Calculated properties

Formula & Symmetry & System & Functional & Remark & Result & measured \\
\hline
chalcopyrite AgInS2 & I-42d & - & GW (G0W0 from r2SCAN) & - & theoretical band gap 1.71 eV & band gap = 1.9 eV (chalcopyrite, direct, at unspecified low temperature, electroreflectance) \\
orthorhombic ordered AgSn$_{0.5}$Ge$_{0.5}$S$_{2}$ & #31 & vacant Ge site & HSE06 & - & (+2/0) thermodynamic transition level above the valence band edge 0.64 eV; (+2/0) thermodynamic transition level below the conduction band edge 1.55 eV; (0/-2) thermodynamic transition level above the valence band edge 0.92 eV; (0/-2) thermodynamic transition level below the conduction band edge 1.27 eV; (-2/-4) thermodynamic transition level above the valence band edge 1.62 eV; (-2/-4) thermodynamic transition level below the conduction band edge 0.57 eV & - \\
triclinic BaHgSn$_{2}$Br$_{8}$ & #2 & - & r2SCAN+rVV10 & - & absolute value of eQV_zz/h at the mercury nucleus 361 MHz; highest zero-field quadrupole resonance frequency of the Hg nuclei 184 MHz & - \\
monoclinic PtAu$_{2}$Zn$_{8}$ & #12 & - & r2SCAN & - & principal EFG component V$_{zz}$ at the Pt site -13.7 ×10²¹ V/m²; electric field gradient asymmetry η at the platinum nucleus 0.37; principal EFG component V$_{zz}$ at the Au site 9.89 ×10²¹ V/m²; electric field gradient asymmetry η at the gold nucleus 0.50; absolute value of eQV_zz/h at the gold nucleus 131 MHz; highest zero-field quadrupole resonance frequency of the Au nuclei 68.1 MHz & - \\
tetragonal La$_{5}$Pt$_{2}$Bi & #140 & - & r2SCAN & - & principal EFG component V$_{zz}$ at the Pt site 1.07 ×10²¹ V/m²; electric field gradient asymmetry η at the platinum nucleus 0.52; principal EFG component V$_{zz}$ at the Bi site -2.05 ×10²¹ V/m²; absolute value of eQV_zz/h at the bismuth nucleus 20.9 MHz; highest zero-field quadrupole resonance frequency of the Bi nuclei 3.48 MHz & - \\
Pbcn Mo2C(010) on F-43m InP(110) & - & - & r2SCAN+rVV10 with HSE06 band edges & this method failed a lab check: a barrier's change between two metals on one substrate & Schottky barrier height for electrons 0.25 eV; Schottky barrier height for holes 1.13 eV & - \\
cubic ordered In$_{0.875}$Al$_{0.125}$P & #216 & - & r2SCAN+rVV10 and r2SCAN & - & m* (hole polaron) 0.55 m_0 & - \\
tetragonal K$_{2}$HgSnSe$_{4}$ & #121 & - & r2SCAN+rVV10 & - & √⟨u_c²⟩ of Se at 298 K 0.124 angstrom; Se RMS displacement ⊥ c at 298 K 0.122 angstrom & - \\
tetragonal IrIn$_{2}$Ga & #141 & - & r2SCAN & - & principal EFG component V$_{zz}$ at the Ir site -7.78 ×10²¹ V/m²; electric field gradient asymmetry η at the iridium nucleus 0.00; absolute value of eQV_zz/h at the iridium nucleus 153 MHz; highest zero-field quadrupole resonance frequency of the Ir nuclei 76.7 MHz & - \\
orthorhombic GdAuAs$_{2}$ & #62 & - & r2SCAN & - & principal EFG component V$_{zz}$ at the Au site 12.2 ×10²¹ V/m²; electric field gradient asymmetry η at the gold nucleus 0.17 & - \\
orthorhombic BaCa$_{2}$WN$_{4}$ & #31 & - & r2SCAN & - & m* (hole polaron) 5.7 m_0 & - \\
trigonal Sr$_{3}$Al$_{3}$Ge$_{2}$SbO$_{14}$ & #150 & Ga-on-Ge substitution, growth conditions giving the lowest defect formation energy & r2SCAN with HSE06 band edges & further charges may be stable & formation energy with the Fermi level at midgap 0.55 eV & - \\